| crystal | system | method | remark | mean Born effective charge of O along a [e] | mean Born effective charge of O along b [e] | mean Born effective charge of O along c [e] |
|---|---|---|---|---|---|---|
| TiO₂:Ce (rutile, 1 Ce_Ti in 16 f.u.) | stress-free, space group Cm, the ideal rutile cell's axes a ≤ b | PBEsol on r2SCAN+rVV10 geometries | not checked against measurements; the rutile cell can't hold a distortion that may lower it | -3.04 | -3.05 | -3.73 |
| rutile-based superlattice of TiO₂ and SnO₂ layered parallel to the (100) plane | 7 and 1 cation planes in turn, stress-free, space group P2/m, the ideal rutile cell's axes | PBEsol on r2SCAN+rVV10 geometries | not checked against measurements; the rutile cell can't hold a distortion that may lower it | -2.95 | -3.01 | -3.62 |
| perovskite BaZrO3 with 1 In for Zr and 1 Ta for Zr in 8 formula units | lowest arrangement found, stress-free, space group P-1, pseudocubic axes a ≤ b ≤ c | PBEsol on r2SCAN+rVV10 geometries | not checked against measurements; its symmetry isn't settled | -2.89 | -2.89 | -2.89 |